rock-salt PbTe (Fm-3m) by LDA → theoretical maximum bandgap in the neighbourhood of the Fermi energy 0.714 eV, theoretical gap between the highest occupied and lowest unoccupied levels 0.714 eV [experiment: band gap = 0.31 eV (direct)]
CuGdGe(11-20) (P63/mmc), 4.2 Å film by PBEsol+SOC → net spin moment 2.3 μB/atom